{"formula": "NiAgF₆", "sg": "P1̄", "xc": "r2SCAN", "remark": "without scattering by spins", "κ_ph,a (300 K, r2SCAN BTE) [W/(m K)]": 2.35, "lattice thermal conductivity along the b axis at 300 K (BTE, r2SCAN) [W/(m K)]": 2.40, "lattice thermal conductivity κ_L in the c direction at 300 K from the phonon BTE with the r2SCAN functional [W/(m K)]": 2.72, "κ_L (avg., isotopically pure, 300 K, r2SCAN-BTE) [W/(m K)]": 2.41, "highest principal lattice thermal conductivity (LTC) at 300 K from an r2SCAN phonon BTE calculation [W/(m K)]": 2.72}
{"formula": "AlSnO3", "sg": "P-31m", "xc": "r2SCAN", "κ_ph,a (300 K, r2SCAN BTE) [W/(m K)]": 25.30, "lattice thermal conductivity along the b axis at 300 K (BTE, r2SCAN) [W/(m K)]": 25.30, "lattice thermal conductivity κ_L in the c direction at 300 K from the phonon BTE with the r2SCAN functional [W/(m K)]": 16.01, "mean free path above which phonons carry half of the heat at 300 K (Boltzmann transport, r²SCAN) [nm]": 192.7, "κ_L (avg., isotopically pure, 300 K, r2SCAN-BTE) [W/(m K)]": 22.67, "four-phonon scattering fraction for heat-carrying modes at 300 K from the Boltzmann transport equation with r2SCAN [%]": 2.4}